* Ga$_{3}$Mo (space group P4$_{2}$/mnm), H$_\text{i}^{0}$, 32-site supercell, μ_Ga at the Ga-rich limit: r²SCAN+rVV10 formation energy E$_{f}$ 0.16 eV
* Ge7Si7C2 (space group Cm), neutral Ge vacancy (site 3 of 7), 32-atom cell, from the pure elements: optB88-vdW (remark: doubtful: it includes the strain energy of another functional's geometry) formation energy E$_{f}$ 0.77 eV
* Al$_{3}$Ga$_{4}$P$_{2}$As$_{5}$ (space group Cm), Va$_\text{As}^{0}$ (site 5 of 5), 42-atom supercell, elemental reference states: MACE-MPA-0 (machine-learned potential) formation energy E$_{f}$ 3.21 eV
* Mn$_{2}$K$_{3}$O$_{8}$ (space group R$\bar{3}$m), Va$_\text{O}^{0}$ (5-fold site), 26-atom supercell, elemental reference states: GGA-PBEsol formation energy E$_{f}$ 1.85 eV
* Sc$_{8}$As$_{3}$Te$_{4}$S (space group R$\bar{3}$m), Va$_\text{Sc}^{0}$ (next to 3 As and 3 Te), 32-atom supercell, elemental reference states: HSE (remark: doubtful: it includes the strain energy of another functional's geometry) formation energy E$_{f}$ 1.98 eV
* Pd$_{6}$YCa (space group P4/mmm), Va$_\text{Pd}^{0}$ (next to 8 Pd and 4 Y), 32-atom supercell, elemental reference states: PET-OMAD-S (machine-learned potential) formation energy E$_{f}$ 1.41 eV
* TlK$_{2}$SbCl$_{6}$ (space group R3), Va$_\text{K}^{0}$ (site 2 of 2), 30-atom supercell, elemental reference states: mBEEF (remark: doubtful: it includes the strain energy of another functional's geometry) formation energy E$_{f}$ 4.47 eV
* CoIr$_{2}$Ru (space group I$\bar{4}$m2), Va$_\text{Ir}^{0}$ (site 1 of 2), 32-atom supercell, elemental reference states: GGA-PBEsol (remark: doubtful: the cells may be in different spin or electronic states, so their differences needn't come from the stated change) formation energy E$_{f}$ 3.00 eV